Computed values

With r2SCAN meta-GGA, we obtain for the (100) face of monoclinic Zr2VN2 in C2/m (9.0 Å thick film) a total magnetic moment per atom of 0.30 μ_B/atom.